Compound & System & Theory & Remark & ¹⁷O NMR quadrupolar coupling parameter C_Q [MHz] \\
\hline
amorphous phase of InGaZnO₄ (270 K/ps quench) & O atom (bonded to 3 Ga and 1 Zn at 1.91 to 2.12 Å), quenched, defect-free, sample ID 8 & LAK on r²SCAN geometries & such values missed their lab check; a learned potential made the glass & -3.12 \\